Within HSE06 hybrid DFT, trigonal ordered Rb0.5K2.5P (No. 156) is found to have a calculated energy band gap of 0.75 eV.
hexagonal AuLi2As (No. 194) was studied in HSEsol, where its calculated energy band gap equals 0.00 eV.
Within HSEsol, Ti4AuInN2 (P-6m2) is found to have a calculated energy band gap of 0.00 eV.
rhombohedral potassium calcium iodide (No. 148) was studied in DFT-LDA, where its calculated energy band gap equals 3.84 eV.
Within TASK, tetragonal Pb3STe2 (No. 139) is found to have a calculated energy band gap of 1.23 eV.
Within HSE06+D3(BJ), trigonal ordered TiS1.25Te0.75 (No. 156) (+2.4% uniaxial deformation along [11-20], cell otherwise fixed) is found to have a calculated energy band gap of 0.00 eV.
monoclinic LaTeF (No. 12) was studied in HSE06 hybrid DFT, where its calculated energy band gap equals 1.60 eV.
Within HSE06 hybrid DFT, tetragonal GaZr2Sb3 (No. 115) (under +3.6% shear between [100] and [001]) is found to have a calculated energy band gap of 0.00 eV.
Within AM05, tetragonal CuAg2 (No. 129) is found to have a calculated energy band gap of 0.00 eV.
hexagonal Sc2N (No. 186) ((11-20) biaxial strain, ε = +2.4%) was studied in HSE06 hybrid DFT, where its calculated energy band gap equals 0.00 eV.
Ga2AlPSb2 (P3m1) (-2% biaxial strain in the (10-10) plane) was studied in DFT (PBEsol), where its calculated energy band gap equals 0.00 eV.
orthorhombic Bi4YLa3 (No. 65) (under +6.75% shear between [100] and [001]) was studied in HSE06 hybrid DFT, where its calculated energy band gap equals 0.00 eV.
trigonal Al2Mg2Se5 (No. 164) was studied in HSE06+D3, where its calculated energy band gap equals 2.21 eV.
tetragonal ordered Sc0.5In0.25Ga0.25N (No. 99) was studied in ωB97X, where its calculated energy band gap equals 6.31 eV.
Within DD-r2SCANH, cubic SrTeF6 (No. 225) is found to have a calculated energy band gap of 8.42 eV.
rhombohedral dititanium nitride (No. 166) (at 8 gigapascals) was studied in DFT-LDA, where its calculated energy band gap equals 0.00 eV.
Within r2SCAN meta-GGA, RuNiZn2 (P4/mmm) (on the lattice of FeNiZn2) is found to have a calculated energy band gap of 0.00 eV.
orthorhombic Ca2CO4 (No. 62) (constrained to the Ca2SiO4 lattice) was studied in GW (G₀W₀@r2SCAN), where its calculated energy band gap equals 5.52 eV.
Within LAK, monoclinic HgCs2GeS4 (No. 5) (constrained to the Cs2HgSnS4 lattice) is found to have a calculated energy band gap of 2.44 eV.
tetragonal ordered W0.5Mo0.5Si1.75Ge0.25 (No. 107) (at 4.5 gigapascals) was studied in DFT (PBEsol), where its calculated energy band gap equals 0.00 eV.
Within HSE06 hybrid DFT, tetragonal InRbS2 (No. 119) is found to have a calculated energy band gap of 2.67 eV.
tetragonal PbSn2Si5 (No. 111) (constrained to the Sn2GeSi5 lattice) was studied in HISS, where its calculated energy band gap equals 0.71 eV.
Rb2ZrCl6 (R-3) (+2.4% biaxial strain in the (11-20) plane) was studied in DFT-LDA, where its calculated energy band gap equals 3.37 eV.
Within HSE06 hybrid DFT, monoclinic Hg2Zn3MgO6 (No. 6) is found to have a calculated energy band gap of 2.26 eV.